PBE0-D3(BJ) run on gas-phase reaction AlEtCl2 → AlCl2 + Et (remark: not checked against measurements) finished: reaction enthalpy for bond cleavage at 298 K = 310.8 kJ/mol, reaction entropy at 298 K and 1 bar = 178 J/(mol K)
ωB97M-V//PBE0-D3(BJ) run on gas-phase reaction TeMe(NiPr2) → TeMe + NiPr2 (remark: not checked against measurements; spin-orbit coupling is treated only roughly) finished: reaction enthalpy for bond cleavage at 298 K = 163.0 kJ/mol, Gibbs free energy change of the reaction at 298 K and 1 bar = 109 kJ/mol, Gibbs free energy change of the reaction at 500 K and 1 bar = 71 kJ/mol, Gibbs free energy change of the reaction at 700 K and 1 bar = 33 kJ/mol
ωB97M(2)//PBE0-D3(BJ) run on the gas-phase reaction NbEt5 → NbEt4 + Et (remark: not checked against measurements) finished: reaction enthalpy for bond cleavage at 298 K = 196.4 kJ/mol
ωB97M-V//PBE0-D3(BJ) run on gas-phase reaction CdH2 → CdH + H finished: reaction enthalpy for bond cleavage at 298 K = 308.3 kJ/mol, Gibbs free energy change of the reaction at 298 K and 1 bar = 273 kJ/mol, Gibbs free energy change of the reaction at 500 K and 1 bar = 249 kJ/mol, Gibbs free energy change of the reaction at 700 K and 1 bar = 224 kJ/mol